{"compound": "defect in silicon comprising 1 added B, 1 added Sb and 4 missing Si (geometry 788226)", "method": "PBEsol", "energy difference ΔE with respect to the starting configuration [eV]": -1.46}
{"compound": "GaN: the GaN(10−10) surface with 1 B and 2 O added, and 1 N removed, structure 639c43", "method": "PBEsol", "energy difference ΔE with respect to the starting configuration [eV]": -5.12}
{"compound": "MgO: MgO with 1 C and 2 H added, and 1 Mg removed, in charge state +2, structure cdff50", "method": "PBEsol", "energy difference ΔE with respect to the starting configuration [eV]": -6.48}
{"compound": "BN: monolayer hexagonal BN with 1 C, 1 O and 1 H added, and 1 B and 2 N removed, structure 429fde", "method": "PBEsol", "energy difference ΔE with respect to the starting configuration [eV]": -2.69}
{"compound": "SiO2: α-quartz with 2 H added, in charge state +2, structure 8b0bdd", "method": "PBEsol", "energy difference ΔE with respect to the starting configuration [eV]": -0.84}
{"compound": "HfO2: polar orthorhombic HfO2 with 1 H added, in charge state +1, structure bb4b69", "method": "PBEsol", "energy difference ΔE with respect to the starting configuration [eV]": -0.85}
{"compound": "SiC: 4H-SiC with 2 N added and 3 C removed, in charge state +2, structure ab137f", "method": "DFT-r2SCAN", "energy difference ΔE with respect to the starting configuration [eV]": -0.13}
{"compound": "Ru: the Ru(0001) surface with 1 F and 2 H added, structure 4b8cc0", "method": "PBEsol", "energy difference ΔE with respect to the starting configuration [eV]": -3.72}
{"compound": "Al2O3: α-Al2O3 with 1 C and 1 N added, and 1 Al and 2 O removed, structure df3e23", "method": "PBEsol", "energy difference ΔE with respect to the starting configuration [eV]": 0.00}
{"compound": "InP: InP with 1 Si and 2 H added, and 2 In removed, structure 032d8b", "method": "PBEsol", "energy difference ΔE with respect to the starting configuration [eV]": -0.10}
{"compound": "WS2: monolayer WS2 with 3 S removed, structure 4a26b2", "method": "DFT-r2SCAN", "energy difference ΔE with respect to the starting configuration [eV]": -0.35}
{"compound": "ZrO2: monoclinic ZrO2 with 2 C and 1 Y added, and 1 Zr removed, in charge state −1, structure 8b97b2", "method": "PBEsol", "energy difference ΔE with respect to the starting configuration [eV]": -0.16}
{"compound": "InSe: monolayer InSe with 3 S added and 1 Se removed, structure aab9be", "method": "PBEsol", "energy difference ΔE with respect to the starting configuration [eV]": 0.30}